Computed values

Task: estimate the r2SCAN+rVV10 result for HgC$_4$N$_2$H$_4$Br$_2$ (space group C2/m, monoclinic).
Answer: exfoliation energy 18.2 meV/Å^2, per-atom exfoliation energy 42 meV per atom and ionisation energy of the monolayer 5.86 eV

Q: What does r2SCAN+rVV10 give for Li2SnCl6 (space group P-31m)?
A: The exfoliation energy is 10.6 meV/Å^2, the per-atom exfoliation energy is 40 meV per atom, the E$_{exf}$ (lower-energy stacking) is 11.2 meV/Å^2 and the ionisation energy of the monolayer is 8.49 eV.